r²SCAN+U predicts that Ba₂Y₂Mn₄O₁₁ (Cmmm, No. 65) (remark: has imaginary modes) has a frequency of the most unstable phonon mode of -147 cm-1, a high-frequency edge of the phonon DOS of 792 cm-1 and a frequency of the highest longitudinal optical (LO) mode at the Γ point of 777 cm-1.
r²SCAN predicts that InSnF₄ (P1̄, No. 2) (remark: has imaginary modes) has a frequency of the most unstable phonon mode of -79 cm-1, a high-frequency edge of the phonon DOS of 564 cm-1 and a frequency of the highest longitudinal optical (LO) mode at the Γ point of 564 cm-1.
r²SCAN gives Ba₄Zn₃F₁₄ (P6̄2m, No. 189) (remark: has imaginary modes) a frequency of the most unstable phonon mode of -28 cm-1, a high-frequency edge of the phonon DOS of 472 cm-1 and a frequency of the highest longitudinal optical (LO) mode at the Γ point of 471 cm-1.
r²SCAN+rVV10 gives Ag₂SbSeS₂ (Cmc2₁, No. 36) (remark: has imaginary modes) a frequency of the most unstable phonon mode of -101 cm-1 and a high-frequency edge of the phonon DOS of 329 cm-1.
r²SCAN+U gives CaAgCrF₆ (P3̄1c, No. 163) (remark: has imaginary modes) a frequency of the most unstable phonon mode of -17 cm-1, a high-frequency edge of the phonon DOS of 586 cm-1 and a frequency of the highest longitudinal optical (LO) mode at the Γ point of 586 cm-1.
r²SCAN+rVV10 predicts that GeS (P4/nmm, No. 129) (remark: has imaginary modes) has a frequency of the most unstable phonon mode of -138 cm-1, a high-frequency edge of the phonon DOS of 315 cm-1 and a frequency of the highest longitudinal optical (LO) mode at the Γ point of 309 cm-1.
r²SCAN predicts that HfSn(BO₃)₂ (R3̄, No. 148) (remark: has imaginary modes) has a frequency of the most unstable phonon mode of -68 cm-1, a high-frequency edge of the phonon DOS of 1364 cm-1 and a frequency of the highest longitudinal optical (LO) mode at the Γ point of 1364 cm-1.
r²SCAN predicts that NaNbN₂ (R3̄m, No. 166) (remark: has imaginary modes) has a frequency of the most unstable phonon mode of -155 cm-1 and a high-frequency edge of the phonon DOS of 691 cm-1.
r²SCAN+rVV10 gives Sb2AsS2 (C2/m) (remark: has imaginary modes) a frequency of the most unstable phonon mode of -20 cm-1, a high-frequency edge of the phonon DOS of 354 cm-1 and a frequency of the highest longitudinal optical (LO) mode at the Γ point of 343 cm-1.
r²SCAN+rVV10 gives NdSbTe (P4/nmm, No. 129) (remark: has imaginary modes) a frequency of the most unstable phonon mode of -37 cm-1.
r²SCAN predicts that Y2TeO6 (P321) (remark: has imaginary modes) has a frequency of the most unstable phonon mode of -29 cm-1 and a high-frequency edge of the phonon DOS of 767 cm-1.
r²SCAN+rVV10 predicts that GaSe2 (P-1) (remark: has imaginary modes) has a frequency of the most unstable phonon mode of -13 cm-1 and a high-frequency edge of the phonon DOS of 312 cm-1.